Calculated properties

Within DFT-PBEsol, the GaMg2 (10-10) surface [R32] (7.7 Å film) is found to have a mean distance to the nearest neighbour of 2.849 Å, a distance between the film's outermost nuclei of 6.356 Å and a shortest distance between two atoms of 2.731 Å.
the In4CuNi (101) surface [P4/mmm] (10.7 Å film) was studied in DFT-r2SCAN, where its mean distance to the nearest neighbour equals 2.647 Å, its distance between the film's outermost nuclei equals 8.734 Å and its shortest distance between two atoms equals 2.617 Å.
Within DFT-PBEsol, the (110) surface of AuAg4Zn4 [I4/mmm] (18.6 Å film) is found to have a mean distance to the nearest neighbour of 2.709 Å, a distance between the film's outermost nuclei of 16.30 Å and a shortest distance between two atoms of 2.688 Å.
A (0001) thin film of PdPt2Ca4 (about 8 Å thick (on the ordered crystal's own axes), with Mg for the outermost Ca) was studied in DFT-PBEsol, where its mean distance to the nearest neighbour equals 2.794 Å, its height between the outermost atoms equals 5.276 Å and its distance from a replaced site to the nearest atom of the rest of the film equals 2.638 Å.
Within DFT-r2SCAN, the (101) surface of Zr2Ir [I4/mcm] (6.4 Å film) is found to have a mean distance to the nearest neighbour of 2.665 Å, a distance between the film's outermost nuclei of 4.787 Å and a shortest distance between two atoms of 2.625 Å.
Within DFT-r2SCAN, the InCoSc3 (10-10) surface [P63/mmc] (5.9 Å film) is found to have a mean distance to the nearest neighbour of 2.561 Å, a distance between the film's outermost nuclei of 3.962 Å and a shortest distance between two atoms of 2.354 Å.
the Sn2NiCu2Au (100) surface [C2/m] (6.5 Å film) was studied in DFT-r2SCAN, where its mean distance to the nearest neighbour equals 2.581 Å, its distance between the film's outermost nuclei equals 4.176 Å and its shortest distance between two atoms equals 2.477 Å.
Within DFT-r2SCAN, the GaRh2Ta (110) surface [P4/mmm] (4.1 Å film) is found to have a mean distance to the nearest neighbour of 2.622 Å, a distance between the film's outermost nuclei of 2.212 Å and a shortest distance between two atoms of 2.595 Å.
the AlTi2N MAX phase (10-10) surface (12.8 Å film) was studied in DFT-r2SCAN, where its mean distance to the nearest neighbour equals 2.231 Å, its distance between the film's outermost nuclei equals 11.77 Å and its shortest distance between two atoms equals 2.009 Å.
the InRh2Pu2 (100) surface [P4/mbm] (3.7 Å film) was studied in DFT-PBEsol, where its mean distance to the nearest neighbour equals 2.623 Å, its distance between the film's outermost nuclei equals 2.631 Å and its shortest distance between two atoms equals 2.581 Å.
the RuSrPF (101) surface [P4/nmm] (14.5 Å film) was studied in DFT-r2SCAN, where its mean distance to the nearest neighbour equals 2.370 Å, its distance between the film's outermost nuclei equals 13.57 Å and its shortest distance between two atoms equals 2.252 Å.
the Al3RhRu2 (10-10) surface [P-3m1] (10.9 Å film) was studied in DFT-r2SCAN, where its mean distance to the nearest neighbour equals 2.532 Å, its distance between the film's outermost nuclei equals 9.616 Å and its shortest distance between two atoms equals 2.483 Å.
Within DFT-r2SCAN, the Pt2Fe (10-10) surface [P-62m] (19.1 Å film) is found to have a mean distance to the nearest neighbour of 2.611 Å, a distance between the film's outermost nuclei of 17.40 Å and a shortest distance between two atoms of 2.527 Å.
Within DFT-r2SCAN, the PdRh2La2 (101) surface [P4/mbm] (12.0 Å film) is found to have a mean distance to the nearest neighbour of 2.679 Å, a distance between the film's outermost nuclei of 11.50 Å and a shortest distance between two atoms of 2.354 Å.
Within DFT-PBEsol, the Sn3CuBa (100) surface [I4mm] (4.9 Å film) is found to have a mean distance to the nearest neighbour of 2.821 Å, a distance between the film's outermost nuclei of 2.989 Å and a shortest distance between two atoms of 2.593 Å.
A (10-10) slab of cesium graphite (CsC8) [P6/mmm] (17.2 Å film) was studied in DFT-PBEsol, where its mean distance to the nearest neighbour equals 1.619 Å, its distance between the film's outermost nuclei equals 18.00 Å and its shortest distance between two atoms equals 1.427 Å.